Computed values

With r²SCAN+rVV10, we obtain for BC<sub>2</sub>N (Pm, monoclinic) a cell volume per atom of 8.8 Å³/atom.